Computed values

Eu3SnZnTe5 [R3m], -1.5% biaxial strain in the (0001) plane by PBEsol -> out-of-plane strain normal to (0001) 1.521 %
ScHf₂VC₄ [#10] by PBEsol -> enthalpy of formation -0.70 eV per atom